DFT results

an orthorhombic O5RuW(100) slab in Pmma, #51 (3.8 Å thick layer) was studied in mBEEF (remark: doubtful: it includes the strain energy of another functional's geometry), where its surface energy per unit area equals 0.62 J m-2.
Within BEEF-vdW, the (100) surface of LuAu4 in I4/m (9.9 Å film) (remark: doubtful: it includes the strain energy of another functional's geometry) is found to have a surface energy per unit area of 1.21 J m-2.
a rhombohedral Al4As3GaP2(11-20) slab in R3m, #160 (5.9 Å thick layer) was studied in r2SCAN+SOC, where its surface energy per unit area equals 0.94 J m-2.
The (11-20) surface of Al2PAs in R-3m (3.6 Å film) was studied in r2SCAN+D4, where its surface energy per unit area equals 0.64 J m-2.
Within WC, a hexagonal AgAlGa3(10-10) slab in P6_3mc, #186 (7.7 Å thick layer) (remark: doubtful: it includes the strain energy of another functional's geometry) is found to have a surface energy per unit area of 0.80 J m-2.
Within HSE, a tetragonal Ag8Y(110) slab in I4/mmm, #139 (12.4 Å thick layer) (remark: doubtful: it includes the strain energy of another functional's geometry) is found to have a surface energy per unit area of 0.77 J m-2.
The (010) surface of NbRh in P21/m (13.6 Å film) was studied in HSE (remark: doubtful: it includes the strain energy of another functional's geometry), where its surface energy per unit area equals 2.54 J m-2.
a tetragonal As2GaPd7(100) slab in I4/mmm, #139 (5.9 Å thick layer) was studied in r²SCAN, where its surface energy per unit area equals 1.16 J m-2.
Within SevenNet-0 (machine-learned potential), the (11-20) surface of LaLuO3 in P3m1 (7.5 Å film) is found to have a surface energy per unit area of 0.90 J m-2.
The (001) surface of GeTe2 in C2/c (20.1 Å film) was studied in r2SCAN+D3(BJ)-ATM+SOC (remark: doubtful: it includes the strain energy of another functional's geometry), where its surface energy per unit area equals 0.47 J m-2.
an O3-LiMoO2(10-10) slab (5.6 Å thick layer) was studied in r²SCAN, where its surface energy per unit area equals 1.80 J m-2.
a trigonal AlBaHSn(11-20) slab in P3m1, #156 (11.4 Å thick layer) was studied in LDA (remark: doubtful: it includes the strain energy of another functional's geometry), where its surface energy per unit area equals 0.90 J m-2.